Computed values

r2SCAN+U run on Ni₂ScTaO₆ (R3, rhombohedral) finished: formation energy = -2.6 eV per atom
r2SCAN+rVV10 run on TiTeS (P3m1, trigonal) finished: maximum ρλ over the transport axes = 248 ×10⁻¹⁶ Ω m²